First-principles data

r²SCAN run on Si (elemental silicon), Bi_Si-Nᵢ, charge +2, Cs symmetry, atom: the defect's N, with 3 Si as neighbours finished: largest eigenvalue of the on-site force-constant matrix (all other atoms held fixed) = 31.6 eV/Å², on-site force constant along the intermediate principal axis (all other atoms fixed) = 28.3 eV/Å², self-force constant along the softest principal axis with the rest of the lattice frozen = 3.50 eV/Å²
r²SCAN run on beta-gallia, C_O-C_O, charge -2, at a 3-fold site of O, Ci but nearly C2h symmetry, atom: the other of the defect's two C, with 1 C and 3 Ga as neighbours finished: largest eigenvalue of the on-site force-constant matrix (all other atoms held fixed) = 27.3 eV/Å², on-site force constant along the intermediate principal axis (all other atoms fixed) = 25.6 eV/Å², self-force constant along the softest principal axis with the rest of the lattice frozen = 23.3 eV/Å²